Calculated properties

We ran DFT-r2SCAN on InPdRuSc (F-43m, no. 216) and found that its unscreened Drude plasma frequency ħω_p is 3.18 eV, its lowest plasmon frequency is 12.90 eV, its solar absorptance of an opaque sample is 45 %, its visible light transmission (VLT) through a 10 nm film is 28 % and its average imaginary part of the interband relative permittivity (800–2500 nm) is 43.